Simulation summary

W2Mo3N5 in P-6m2, +1.6% biaxial strain in the (0001) plane by PBEsol -> perpendicular strain ε⊥ along the (0001) normal -1.037 %
Fe2Co4PbSi in R-3m, -0.5% (0001) biaxial strain by PBE -> perpendicular strain ε⊥ along the (0001) normal 0.679 %
WSeS in P-6m2, +1.2% biaxial strain in the (0001) plane by PBE+D3(BJ) -> perpendicular strain ε⊥ along the (0001) normal -0.418 %
ZrSiC2 in P63mc, +0.75% (0001) biaxial strain by PBE -> perpendicular strain ε⊥ along the (0001) normal -0.392 %
YScGaN3 in P3m1, +1.5% biaxial strain in the (0001) plane by PBE -> perpendicular strain ε⊥ along the (0001) normal -0.728 %
pilsenite (Bi4Te3), -1.5% (0001) biaxial strain by PBE -> perpendicular strain ε⊥ along the (0001) normal 1.902 %
hexagonal NiS, -1.2% (0001) biaxial strain by PBEsol -> perpendicular strain ε⊥ along the (0001) normal 1.236 %
HfNb4C2N3 in R3m, -1.6% (0001) biaxial strain by PBEsol -> perpendicular strain ε⊥ along the (0001) normal 1.406 %